DFT results

## YPt3Sn (space group I4mm, tetragonal)
r2SCAN results
ρλ along the worst axis: 17.8 ×10⁻¹⁶ Ω m²

## VMo5Al2 (space group P-4m2, tetragonal)
r2SCAN results
ρλ along the worst axis: 23.2 ×10⁻¹⁶ Ω m²

## CaCu4Si2 (space group Cmmm, orthorhombic)
r2SCAN results
ρλ along the worst axis: 11.2 ×10⁻¹⁶ Ω m²

## Pd3Zn5 (space group Fmmm)
r2SCAN results
ρλ along the worst axis: 12.5 ×10⁻¹⁶ Ω m²

## Zr2Ti2BiAs (space group I4mm, tetragonal)
r2SCAN results
ρλ along the worst axis: 63.3 ×10⁻¹⁶ Ω m²

## Sc3Rh2Zn (space group P4/mmm, tetragonal)
r2SCAN results
ρλ along the worst axis: 15.0 ×10⁻¹⁶ Ω m²

## Ti6FeRh (space group I4/mmm)
r2SCAN results
ρλ along the worst axis: 16.4 ×10⁻¹⁶ Ω m²
spin polarization P of the electric current: 6 %

## LaMg6Cu6 (space group Immm)
r2SCAN results
ρλ along the worst axis: 16.2 ×10⁻¹⁶ Ω m²

## Sc4AuPSe2 (space group P2/m, monoclinic)
r2SCAN results
ρλ along the worst axis: 25.3 ×10⁻¹⁶ Ω m²

## Y5ZrPt6 (space group Immm, orthorhombic)
r2SCAN results
ρλ along the worst axis: 15.0 ×10⁻¹⁶ Ω m²

## HfCrAl6 (space group P4/mmm, tetragonal)
r2SCAN results
ρλ along the worst axis: 18.7 ×10⁻¹⁶ Ω m²
spin polarization P of the electric current: -33 %

## ScTi2In4 (space group I4/mmm, tetragonal)
r2SCAN results
ρλ along the worst axis: 24.8 ×10⁻¹⁶ Ω m²

## Sc4InS2 (space group Cmcm)
r2SCAN results
ρλ along the worst axis: 46.3 ×10⁻¹⁶ Ω m²

## La2SbS5 (space group Pbam, orthorhombic)
r2SCAN results
ρλ along the worst axis: 152 ×10⁻¹⁶ Ω m²

## CrMn6Ge6 (space group P6/mmm)
r2SCAN results
ρλ along the worst axis: 26.4 ×10⁻¹⁶ Ω m²
spin polarization P of the electric current: 21 %

## CoNi5Rh4 (space group C2/m, monoclinic)
r2SCAN results
ρλ along the worst axis: 10.8 ×10⁻¹⁶ Ω m²
spin polarization P of the electric current: 34 %

## ScNiZn11 (space group C2/m, monoclinic)
r2SCAN results
ρλ along the worst axis: 13.3 ×10⁻¹⁶ Ω m²

## ScPtGaSi (space group Amm2)
r2SCAN results
ρλ along the worst axis: 25.6 ×10⁻¹⁶ Ω m²

## Sc3RuCu2 (space group Cmmm, orthorhombic)
r2SCAN results
ρλ along the worst axis: 13.1 ×10⁻¹⁶ Ω m²

## Y3ScC2 (space group C2/m, monoclinic)
r2SCAN+rVV10 results
ρλ along the worst axis: 83.9 ×10⁻¹⁶ Ω m²
spin polarization P of the electric current: 3 %

## LaIrAl2 (space group Cmcm)
r2SCAN results
ρλ along the worst axis: 18.1 ×10⁻¹⁶ Ω m²

## Sr2YTe3 (space group C2/m)
r2SCAN+rVV10 results
ρλ along the worst axis: 33.5 ×10⁻¹⁶ Ω m²

## YZrBi (space group I4/mmm)
r2SCAN+rVV10 results
ρλ along the worst axis: 41.2 ×10⁻¹⁶ Ω m²

## Zr2Se2S (space group C2/m, monoclinic)
r2SCAN results
ρλ along the worst axis: 25.1 ×10⁻¹⁶ Ω m²